Calculated properties

BaAu2In2 [I4/mmm] by r2SCAN → mean Bader charge on barium atoms 1.35 e, mean Bader charge on gold atoms -1.02 e, mean Bader charge on indium atoms 0.35 e
BaTa2O3(PO4)2 [R-3m] by r2SCAN → ratio of bulk modulus to shear modulus 1.59, speed of sound (longitudinal) 5.57 km/s, vt 3.26 km/s, Debye-averaged speed of sound 3.61 km/s, Debye temperature 439 K, amorphous limit of the lattice thermal conductivity 1.1 W m⁻¹ K⁻¹
Y2Ag2USe6 [P-1] by r2SCAN+rVV10 → ΔHf -1.42 eV per atom
MgInGaSn [F-43m] by r2SCAN → reflectance at 450 nm 89 %, reflectance at 550 nm 89 %, reflectance at 633 nm 90 %, reflectance at 650 nm 90 %